DFT results

Q: What does r²SCAN give for TaNbInC (10-11) (space group P-6m2) (Nb-terminated, with C beneath)?
A: The work function is 3.57 eV.

Task: estimate the r²SCAN result for LaCoAl<sub>4</sub> (1 0 1) (space group Pmma) (Al-terminated, with La beneath).
Answer: work function 3.81 eV

Q: What does r²SCAN give for the (001) surface of Sr2CoScAsO3 (space group P4/nmm) (ending in O over Sr)?
A: The work function is 2.26 eV.

Task: estimate the r²SCAN result for GaIrS (0 1 1) (space group Pmn2<sub>1</sub>) (terminated by a half-occupied layer of Ga, with S and Ir beneath).
Answer: work function 4.93 eV